Computed values

Calculations on α-Sr₂VO₄ (I4/mmm, #139) with r²SCAN yield a width of the clear window above the lowest plasmon of 1.08 eV, a width of the hyperbolic range of photon energy of 0.87 eV, a chroma C* of 8, a lightness L* of 47, a redness a* of -8 and a yellowness b* of -1.